compound, case, functional, remark, result
"H adsorbed on clean GaN(10-10), coverage 4.1 nm⁻²", "reaction 1/2 H2(g) → H(surface), A = 0.99 nm² per surface cell", RPBE//r2SCAN+rVV10, not checked against measurements, mean ΔE_rxn from zero up to this coverage -0.83 eV; mean energy change of the reaction on going from 2.0 nm⁻² to this coverage -0.89 eV
initially clean Ge(100)-p(2×2) with buckled dimers after adsorption of 3.1 S atoms per nm², "reaction H2S(g) → S(surface) + H2(g), A = 1.28 nm² per surface cell", RPBE//r2SCAN+rVV10, "r2SCAN+rVV10 missed its lab check on metals; a rebuilt layer, which a real surface needn't reach", mean ΔE_rxn from zero up to this coverage -0.55 eV
initially clean Si(100)-p(2×2) with buckled dimers after adsorption of 13.5 S atoms per nm², "reaction 1/2 S2(g) → S(surface), A = 1.18 nm² per surface cell", r2SCAN+rVV10, "this method missed its lab check on metals; a rebuilt layer, which a real surface needn't reach", mean ΔE_rxn from zero up to this coverage -2.19 eV; mean energy change of the reaction on going from 10.2 nm⁻² to this coverage -1.89 eV
"β-phase Si₃N₄(10-10) with 4.5 nm⁻² NH₂ and 4.5 nm⁻² NH, with 3.0 nm⁻² NH₂ exchanged for Br", "reaction NH2(surface) + HBr(g) → Br(surface) + NH3(g), A = 1.32 nm² per surface cell", RPBE//r2SCAN+rVV10, not checked against measurements, mean ΔE_rxn from zero up to this coverage -0.07 eV; mean energy change of the reaction on going from 1.5 nm⁻² to this coverage 0.03 eV